Calculated properties

1. ordered Hf0.5Ti0.5N in P-6m2: DFT-PBEsol (remark: without LO-TO splitting) highest-frequency Γ mode without LO–TO splitting 691 cm^-1